Simulation summary

Crystal  Method  Remark  Result
R3m GeTe(11-20) covered by R-3 MgTiO₃(10-14)  r2SCAN+rVV10 with HSE06 band edges  -  VBM of MgTiO₃ relative to GeTe -3.77 eV; CBM of MgTiO₃ relative to GeTe 0.787 eV
R3m MoS2(0001) on I-4 InPS4(100)  r2SCAN+rVV10 with HSE06 band edges  -  VBM of MoS₂ relative to InPS₄ 1.77 eV; CBM of MoS₂ relative to InPS₄ -0.282 eV
film of Re on AlGaSb₂(001)  r2SCAN  -  interfacial energy per unit area (γ_int) 1.35 J/m2
P-3m1 TiTe₂(0001) on Pn-3m Cu₂O(111)  r2SCAN+rVV10  -  minimum atom–atom distance between film and substrate 2.53 angstrom; interfacial dipole shift 0.220 eV
Cr(110) on YAlO3(010) (orthorhombic perovskite structure)  r2SCAN+rVV10  -  equilibrium interfacial distance d0 1.52 angstrom
phosphorene/SnSe heterobilayer  r2SCAN+rVV10  -  interlayer binding energy per unit area 21.1 meV Å⁻²; interlayer distance d 3.34 angstrom; dipole-induced potential step at the interface 0.0886 eV
film of Ni on InAlP₂(001)  r2SCAN with HSE06 band edges  this method failed a lab check: a barrier's change between two contacts on one III–V crystal; this method failed a lab check: a barrier's change between two nitrides or other such compounds on Si or Ge  electron barrier height 1.07 eV; hole barrier height 1.16 eV
Pm-3m SrHg(110) on F-43m SiGe(110), fit 2  r2SCAN+rVV10  this method failed a lab check: work of separation  W_sep 1.86 J/m2
Pm-3n Nb₃Ge(110) on F-43m BN(110)  r2SCAN+rVV10  -  minimum atom–atom distance between film and substrate 2.12 angstrom; interfacial dipole shift -1.45 eV
WS₂/MoS₂ heterobilayer  r2SCAN+rVV10 with HSE06 band edges  this method failed a lab check: barrier for holes  VBM of MoS₂ relative to WS₂ -0.388 eV
PtSe2 on HfNCl  r2SCAN+rVV10  -  interlayer binding energy per unit area 12.9 meV Å⁻²; interlayer distance d 3.47 angstrom; dipole-induced potential step at the interface 0.104 eV
Fd-3m SrPd₂(111) on Fm-3m Rb₂Se(111)  r2SCAN+rVV10  -  minimum atom–atom distance between film and substrate 2.50 angstrom; interfacial dipole shift 2.04 eV